Task: estimate the PBEsol result for V_Ga^{×} (site 2 of 3) in Zr4PtGa3 in Pmm2 (32-atom cell).
Answer: average outward breathing displacement of the defect's nearest neighbours -0.034 Å and maximum host-atom displacement 0.064 Å

Task: estimate the r2SCAN+rVV10 result for V_S^{×} (next to 4 Pb and 2 Sn) in PbCdSn2S4 in Pm (32-atom cell).
Answer: average outward breathing displacement of the defect's nearest neighbours -0.099 Å and maximum host-atom displacement 0.361 Å

Task: estimate the r²SCAN result for Cd_Hg^{×} (next to 4 Te) in CdHgSeTe in P3m1 (48-atom cell).
Answer: average outward breathing displacement of the defect's nearest neighbours -0.006 Å and maximum host-atom displacement 0.010 Å

Task: estimate the r²SCAN result for V_Li^{×} (next to 3 As, 1 Li and 2 Na) in Cs2NaLi3As2 in Pm (32-atom cell).
Answer: average outward breathing displacement of the defect's nearest neighbours -0.051 Å and maximum host-atom displacement 0.556 Å

Q: What does r2SCAN+D3(BJ) give for Sn_S^{×} (site 3 of 3) in Sn4S3Se4Te in Pm (24-atom cell)?
A: The average outward breathing displacement of the defect's nearest neighbours is 0.066 Å and the maximum host-atom displacement is 0.584 Å.

Q: What does r²SCAN give for a neutral Bi vacancy in Sc8Bi3AsTe4 in R-3m (32-atom cell)?
A: The average outward breathing displacement of the defect's nearest neighbours is -0.086 Å and the maximum host-atom displacement is 0.102 Å.

Q: What does r²SCAN give for a neutral Nb vacancy in Ba2TiNbO6 in Fm-3m (40-atom cell)?
A: The average outward breathing displacement of the defect's nearest neighbours is 0.190 Å and the maximum host-atom displacement is 0.216 Å.

Task: estimate the r²SCAN result for V_Rh^{×} in RuRh2 in I4/mmm (27-atom cell).
Answer: average outward breathing displacement of the defect's nearest neighbours -0.007 Å and maximum host-atom displacement 0.039 Å

Task: estimate the r²SCAN result for V_O^{×} (next to 1 Hf and 2 Nb) in HfNb2TiO8 in C2 (36-atom cell).
Answer: average outward breathing displacement of the defect's nearest neighbours -0.036 Å and maximum host-atom displacement 0.104 Å

Q: What does r²SCAN give for V_Ge^{×} (4-fold site) in SrRhGe3 in I4mm (25-atom cell)?
A: The average outward breathing displacement of the defect's nearest neighbours is 0.094 Å and the maximum host-atom displacement is 0.123 Å.

Task: estimate the r²SCAN result for a neutral O vacancy (4-fold site) in Na2Li2IrO4 in C2/m (27-atom cell).
Answer: average outward breathing displacement of the defect's nearest neighbours 0.141 Å and maximum host-atom displacement 0.210 Å

Task: estimate the r²SCAN result for neutral vanadium on the Nb site in NbV4In in F-43m (24-atom cell).
Answer: average outward breathing displacement of the defect's nearest neighbours -0.017 Å and maximum host-atom displacement 0.020 Å